Calculated properties

Meep, on r2SCAN with the gap of HSE06 run on gadolinium indium oxide Gd3InO6 (R-3, no. 148) finished: wire grid polarizer contrast ratio at 193 nm = 14.7 dB, wire-grid polarizer transmittance at 193 nm = 33 %